{"formula": "clean NiSi(010) surface (indexed in Pnma with b as the shortest axis)", "case": "surface Si atom (bonded to 4 Ni and Si, and to N of the adsorbate; level with the adsorbate-free surface's top heavy atom) beside intact adsorbed tBuNH2, adsorbed at a surface density of 0.89 × 10¹⁴ per cm²", "xc": "r2SCAN+rVV10", "remark": "the thin slab distorts; the surface is metastable, as it has a lower form", "shortest Si-Ni bond distance [Å]": 2.24, "largest bond length d(Si–Ni) [Å]": 2.40, "d(Si–Si) [Å]": 2.45, "interatomic distance of the Si-N bond (substrate to adsorbate) [Å]": 1.93}